First-principles data

threefold-coordinated Si atom with one dangling bond and three N neighbours, near the interface between Si3N4 and the polar faces of GaN, 1.0 Å into the amorphous Si3N4 from interface 2, the N face, (000-1), of GaN against Si3N4, total charge 0, reaction: Si• + HF → Si-F + H
functional: HISS
remark: one path at one site in one model; the released atom ends up bonded, not free; the top is that of the reactants' approach, before the bond breaks; not checked against measurements
TS energy referenced to the separated reactants, neutral dangling bond and gas-phase HF: 0.09 eV

three-coordinated Si dangling-bond site (all three neighbours O) near the interface of SiO2 on a Si(001) substrate, interface model 4, 3.3 Å into the amorphous SiO2 from interface 1, total charge 0, reaction: Si• + HF → Si-F + H
functional: r2SCAN meta-GGA
remark: one path at one site in one model; the released atom ends up bonded, not free; not checked against measurements
TS energy referenced to the separated reactants, neutral dangling bond and gas-phase HF: 0.50 eV